DFT results

1. RhPt3Sb8 (P2/m), (001) surface: r2SCAN+rVV10 surface energy per unit area 1.25 J/m^2